First-principles data

| Compound | Symmetry | Theory | Formation enthalpy [eV per atom] |
|---|---|---|---|
| AlVO3 | No. 11 | r²SCAN+U | -2.86 |
| Na2PbInCl5 | No. 36 | r²SCAN+rVV10 | -1.57 |
| Y3RhAl3Sn2 | No. 189 | r2SCAN meta-GGA | -0.83 |
| CaRu2Al2B | P4/mmm | r2SCAN meta-GGA | -0.55 |
| AuGaSi | No. 12 | r2SCAN meta-GGA | -0.02 |
| Rb2MgIBr3 | Immm | r²SCAN+rVV10 | -1.74 |
| Dy2Mn3Si5 | No. 128 | r2SCAN meta-GGA | -0.60 |
| Mg5Bi2 | No. 15 | r²SCAN+rVV10 | -0.08 |
| LaPt3Ga2 | No. 191 | r2SCAN meta-GGA | -1.01 |
| Mg14NiAlO16 | No. 47 | r²SCAN+U | -2.91 |
| LaMnRuSi2 | No. 119 | r2SCAN meta-GGA | -0.77 |
| FrCuUTe3 | No. 63 | r²SCAN+rVV10 | -0.95 |
| Ni2IrS4 | No. 74 | r2SCAN meta-GGA | -0.49 |
| La2VIr3P4 | No. 115 | r2SCAN meta-GGA | -1.16 |
| Sc3Pt12Al | No. 123 | r2SCAN meta-GGA | -1.02 |
| Ba6Sr16Ca7 | No. 139 | r2SCAN meta-GGA | 0.04 |
| SrMg2In4Al | No. 166 | r2SCAN meta-GGA | -0.18 |
| Rb2KCl3 | No. 71 | r²SCAN+rVV10 | -2.28 |
| Ni2ZnGe2 | No. 164 | r2SCAN meta-GGA | -0.20 |
| TlYBeF6 | No. 11 | r2SCAN meta-GGA | -3.63 |
| Sr4Ag2In | R-3m | r2SCAN meta-GGA | -0.28 |
| CrNb3Te6 | No. 182 | r²SCAN+rVV10 | -0.53 |
| Pt4AuIn | No. 11 | r2SCAN meta-GGA | -0.24 |
| Ca2MgAg3 | No. 164 | r2SCAN meta-GGA | -0.23 |